DFT results

Q: What does r2SCAN give for the (110) surface of SnGe (F-43m) (11.0 Å film, hydrogen-capped) (remark: doubtful: it includes the strain energy of another functional's geometry)?
A: The surface energy γ relative to the bulk crystal and gas-phase H2 is 0.420 J/m2.

Task: estimate the BLYP result for the (110) face of cubic diamond (C) (5.0 Å film with H-terminated surfaces).
Answer: surface energy γ relative to the bulk crystal and gas-phase H2 -0.908 J/m2

Task: estimate the r2SCAN result for the (100) surface of SiGe5 (I-4m2) (4.0 Å film, hydrogen-capped).
Answer: surface energy γ relative to the bulk crystal and gas-phase H2 0.290 J/m2

Task: estimate the SevenNet-l3i5 (machine-learned potential) result for 2H-Si0.5Ge0.5(11-20) (7.9 Å film with H-terminated surfaces).
Answer: surface energy γ relative to the bulk crystal and gas-phase H2 0.261 J/m2

Q: What does PBEsol give for Ge2Si(001) (C2/c) (9.7 Å film with H-terminated surfaces)?
A: The surface energy γ relative to the bulk crystal and gas-phase H2 is 0.246 J/m2.

Task: estimate the MACE-MPA-0 (machine-learned potential) result for the (100) surface of Ge3Si (C2/m) (19.5 Å film, hydrogen-capped).
Answer: surface energy γ relative to the bulk crystal and gas-phase H2 0.251 J/m2

Task: estimate the PBEsol result for the (11-20) surface of GeSi3 (P3m1) (3.9 Å film, hydrogen-capped) (remark: doubtful: it includes the strain energy of another functional's geometry).
Answer: surface energy γ relative to the bulk crystal and gas-phase H2 0.211 J/m2

Q: What does WC give for the (10-11) surface of hexagonal-diamond Ge (P63/mmc) (10.7 Å film, hydrogen-capped) (remark: doubtful: it includes the strain energy of another functional's geometry)?
A: The surface energy γ relative to the bulk crystal and gas-phase H2 is 0.277 J/m2.

Q: What does PET-OMAD-S (machine-learned potential) give for 2H-CSi(10-10) (5.4 Å film with H-terminated surfaces)?
A: The surface energy γ relative to the bulk crystal and gas-phase H2 is -0.023 J/m2.

Q: What does PET-OMat-S (machine-learned potential) give for ordered Sn0.25Si0.25Ge0.5(11-20) (R3m) (6.3 Å film with H-terminated surfaces)?
A: The surface energy γ relative to the bulk crystal and gas-phase H2 is 0.164 J/m2.

Task: estimate the PBE result for GeSi2(001) (C2/m) (11.5 Å film with H-terminated surfaces).
Answer: surface energy γ relative to the bulk crystal and gas-phase H2 0.193 J/m2

Task: estimate the revTPSS result for ordered Sn0.25Si0.75(10-10) (P-3m1) (14.0 Å film with H-terminated surfaces) (remark: doubtful: it includes the strain energy of another functional's geometry).
Answer: surface energy γ relative to the bulk crystal and gas-phase H2 0.043 J/m2

Q: What does rSCAN give for Si(111) (12.6 Å film with H-terminated surfaces) (remark: doubtful: it includes the strain energy of another functional's geometry)?
A: The surface energy γ relative to the bulk crystal and gas-phase H2 is 0.099 J/m2.

Q: What does PBEsol give for CSi5(100) (I-4m2) (7.1 Å film with H-terminated surfaces)?
A: The surface energy γ relative to the bulk crystal and gas-phase H2 is -0.298 J/m2.

Q: What does PBE give for Ge4SiSn(11-20) (P3m1) (6.1 Å film with H-terminated surfaces)?
A: The surface energy γ relative to the bulk crystal and gas-phase H2 is 0.284 J/m2.

Task: estimate the PET-OMAD-S (machine-learned potential) result for Ge2Sn(11-20) (P-3m1) (8.4 Å film with H-terminated surfaces).
Answer: surface energy γ relative to the bulk crystal and gas-phase H2 0.352 J/m2